Computed values

[DFT (r2SCAN)] monoclinic Au5GaZn (Cm, monoclinic): volume = 16.8 Å³/atom